Crystal & Space group & Case & Method & Remark & Result & observed \\
\hline
W$_2$C & P$\bar{3}$1m & (11$\bar{2}$0) biaxial strain, ε = +2% & DFT (r2SCAN) & - & volume per atom 12.8 A^3/atom & - \\
RuBi2O6 & C2/m & -0.8% biaxial strain in the (100) plane & DFT (r2SCAN) & - & distance from bismuth to the furthest atom in its first coordination sphere 2.649 Å; strain component in the direction normal to (100) 1.025 % & - \\
Hf3Ir4Si4 & Immm & - & SevenNet-l3i5 (machine-learned potential) & without LO-TO splitting & highest Γ-point phonon frequency 427 cm^-1 & - \\
YMnCuP$_2$ & I$\bar{4}$m2 & - & SevenNet-0 (machine-learned potential) & not the ground state & volume per atom 14.6 A^3/atom & - \\
Cu$_2$GeS$_3$ & Imm2 & - & DFT (r2SCAN) & - & volume per atom 18.3 A^3/atom & - \\
Sr$_2$BiSbO$_6$ & C2/m & - & DFT-PBEsol & - & static k value 28.9 & - \\
VPSe & Immm & under biaxial strain of +2.25% in the (001) plane, other dimensions fixed & PBEsol+DMFT & - & max. long-lived d moment (PM state) 0.510 μ_B; largest instantaneous d-electron local moment 1.890 μ_B; m*/m$_{band}$ 1.457 & - \\
C$_4$H$_{12}$F$_4$O$_2$Se$_2$Sn$_2$ & P$\bar{1}$ & P = 2 GPa & DD-r²SCANH & - & theoretical band gap E$_g$ 6.02 eV & - \\
HfTiRuNi & P4mm & - & DFT (LDA) & - & density of states within about 0.2 eV of the Fermi energy 0.841 states/eV per atom; mean Fermi speed 3.247 10⁵ m/s & - \\
Sc$_6$CoNi & Pmmm & - & PET-OMat-S (machine-learned potential) & - & energy relative to the I4/mmm ordering -1.840 meV atom⁻¹ & - \\
Fe$_{13}$Ge$_3$ & Pm$\bar{3}$m & - & DFT (LDA) & - & magnetic moment per atom 1.62 Bohr magnetons per atom & - \\
HfZrCu$_2$Ga$_2$ & P$\bar{6}$m2 & -0.5% [0001] uniaxial strain & DFT-PBEsol & - & density of states within about 0.4 eV of the Fermi energy 0.666 states/eV per atom; strain-induced change in total energy 0.081 meV atom⁻¹; uniaxial stress σ (positive in tension) -0.403 GPa & - \\
V$_4$MoIr$_5$ & P4/mmm & - & DFT-PBEsol & - & theoretical band gap E$_g$ 0.00 eV & - \\
Sc$_2$TiC$_2$ & C2/m & - & PET-OMat-S (machine-learned potential) & - & volume per atom 14.6 A^3/atom & - \\
Na$_2$Li$_2$CaBi$_2$ & R$\bar{3}$m & - & DFT-PBEsol & - & conduction-band effective mass 0.05 m0 & - \\
NbHfPt$_2$S$_8$ & C2/m & - & r²SCAN+SOC & doubtful: it includes the strain energy of another functional's geometry & E$_f$ -0.97 eV atom⁻¹ & - \\
Mg$_2$PbHg$_4$Se$_7$ & R3m & - & hybrid DFT (HSE06) & - & volume per atom 29.9 A^3/atom & - \\
Cd2Zn3S2Te3 & R3m & - & DFT (r2SCAN) & - & directionally averaged hole effective mass (harmonic mean) 0.292 m0 & - \\
BaS & Pm$\bar{3}$m & P = 1.5 GPa & hybrid DFT (HSE06) & - & theoretical minimum vertical band gap 2.488 eV; directionally averaged hole effective mass (harmonic mean) 0.443 m0 & BaS (NaCl structure, Fm-3m) at ambient pressure: smallest direct gap 3.94 eV (2 K, at X) \\
Pb$_2$SnZr$_3$O$_9$ & P4/mmm & - & DFT-PBEsol & - & E$_f$ -2.49 eV atom⁻¹ & - \\
MgPt$_2$Al & P4/mmm & +0.5% [001] uniaxial strain & DFT (r2SCAN) & - & volume per atom 15.0 A^3/atom & - \\
Ge$_2$H$_{12}$B$_2$N$_2$ & P2$_1$/c & P = 2 GPa & MS-PBEl & - & theoretical band gap E$_g$ 4.01 eV & - \\
KNCO & R3m & - & hybrid DFT (HSE06) & - & theoretical minimum vertical band gap 6.030 eV & - \\
Fe$_7$Re$_6$ & R$\bar{3}$m & - & PET-OMat-S (machine-learned potential) & without LO-TO splitting & highest Γ-point phonon frequency 377 cm^-1 & - \\